Calculated properties

4H-SiC (space group P63mc), Ge on Si's site next to vanadium (V, which isn't a vacancy) on Si's site, 4H polytype, charge 0, spin 1/2, on the hexagonal site of Si and the quasi-cubic site of Si, about Cs symmetry, nucleus: Si with 4 C at 1.87 to 1.89 Å, 3.05 Å from the atom with the most spin, mean of 2 alike by HSE06 -> atomic spin population (Voronoi partitioning) 0.007 electrons, l = 0 projected spin population in the atom's PAW sphere 0.003 electrons, spin-up minus spin-down p occupation in the atom's PAW sphere 0.004 electrons
zinc-blende GaP (space group F-43m, no. 216), complex formed by Mg incorporated on the Ga sublattice and a P vacancy, charge -3, spin 1/2, about Cs symmetry, nucleus: P with 4 Ga at 2.35 to 2.51 Å, 2.51 Å from the atom with the most spin, mean of 2 alike by DD-PBE0 on HSE06 geometries -> atomic spin population (Voronoi partitioning) 0.081 electrons
monoclinic HfO2 (space group P21/c), Sc on Hf's site next to a vacancy of O, charge +2, spin 1/2, on the O site with 3 Hf at a mean 2.08 Å, about C1 symmetry, nucleus: Sc with 6 O at 2.04 to 2.17 Å, part of the defect, 2.17 Å from the atom with the most spin by DD-PBE0 on HSE06 geometries -> atomic spin population (Voronoi partitioning) -0.009 electrons
h-BN, complex formed by a B antisite on the N site and Mg incorporated on the B sublattice, at the measured lattice, charge 0, spin 1/2, about C1 symmetry, nucleus: N with 3 B at 1.45 to 1.47 Å, 2.52 Å from the atom with the most spin by r²SCAN on HSE06 geometries -> atomic spin population (Voronoi partitioning) 0.020 electrons
hexagonal La2O3 (space group P-3m1), Fe on La's site, charge 0, spin 5/2, about C3v symmetry, nucleus: La with 7 O at 2.37 to 2.77 Å, 3.93 Å from the atom with the most spin, mean of 6 alike by r²SCAN on HSE06 geometries -> atomic spin population (Voronoi partitioning) 0.006 electrons
diamond cubic Si (space group Fd-3m, no. 227), complex formed by a Te substitutional and a Zn substitutional, charge +1, spin 1/2, about Cs symmetry, nucleus: Te with 3 Si at 2.58 to 2.59 Å and 1 Zn at 2.69 Å, part of the defect, 3.94 Å from the atom with the most spin by DD-PBE0 on HSE06 geometries (remark: probably depends on the cell's size) -> atomic spin population (Voronoi partitioning) 0.004 electrons
tetragonal rutile O2Sn, Cr incorporated on the Sn sublattice, charge +1, spin 1/2, about D2h symmetry, nucleus: Sn with 6 O at 2.05 to 2.14 Å, 3.72 Å from the atom with the most spin, mean of 4 alike by PBEsol on HSE06 geometries (remark: the ground state is unsure) -> atomic spin population (Voronoi partitioning) 0.002 electrons
monoclinic O2Zr (space group P21/c, no. 14), complex formed by Nb incorporated on the Zr sublattice and an O interstitial, charge 0, spin 1/2, about C1 symmetry, nucleus: Zr with 7 O at 2.06 to 2.30 Å, 3.13 Å from the atom with the most spin by r²SCAN on HSE06 geometries (remark: this charge is never the stable one) -> atomic spin population (Voronoi partitioning) -0.008 electrons
α-Al2O3 (space group R-3c), Rh on Al's site, charge -1, spin 1/2, about C1 symmetry, nucleus: O with 4 Al at 1.81 to 2.01 Å, 4.27 Å from the atom with the most spin by r²SCAN on HSE06 geometries -> atomic spin population (Voronoi partitioning) 0.004 electrons